{"formula": "monoclinic BaTaO2", "sg": "C2/m", "xc": "LDA", "electronic density of states near the Fermi level (within about 0.2 eV) [states/eV per atom]": 0.877, "mean carrier speed at the Fermi energy [10⁵ m/s]": 2.812}
{"formula": "rhombohedral Sc2InN", "sg": "R-3m", "case": "ε_[0001] = -1%, uniaxial", "xc": "AM05", "electronic density of states near the Fermi level (within about 0.2 eV) [states/eV per atom]": 0.528, "mean carrier speed at the Fermi energy [10⁵ m/s]": 4.422}
{"formula": "hcp Mn", "case": "10 GPa, hcp starting geometry", "xc": "WC", "electronic density of states near the Fermi level (within about 0.2 eV) [states/eV per atom]": 1.265, "enthalpy relative to the P63/mmc phase [meV per atom]": -14.16}
{"formula": "rhombohedral Sc2TlSe", "sg": "R3m", "xc": "r²SCAN", "electronic density of states near the Fermi level (within about 0.2 eV) [states/eV per atom]": 0.628, "mean carrier speed at the Fermi energy [10⁵ m/s]": 3.527}
{"formula": "orthorhombic IrSi", "case": "+4.5% strain along [010], no Poisson relaxation", "xc": "LAK", "electronic density of states near the Fermi level (within about 0.2 eV) [states/eV per atom]": 0.491}
{"formula": "orthorhombic Ta3W2Mo3", "sg": "Pmmm", "case": "biaxially strained by +2% in the (001) plane, cell otherwise fixed", "xc": "MN15-L", "electronic density of states near the Fermi level (within about 0.2 eV) [states/eV per atom]": 0.517}
{"formula": "Sr6Pt2Au", "sg": "P-31m", "case": "-1.2% biaxial strain in the (0001) plane", "xc": "optB88-vdW", "remark": "doubtful: the k-mesh, or the interpolation on it, may be too coarse", "electronic density of states near the Fermi level (within about 0.2 eV) [states/eV per atom]": 0.478}
{"formula": "cubic Au2CuSn", "sg": "Fm-3m", "case": "at 4 GPa", "xc": "WC", "electronic density of states near the Fermi level (within about 0.2 eV) [states/eV per atom]": 0.266, "mean carrier speed at the Fermi energy [10⁵ m/s]": 9.269}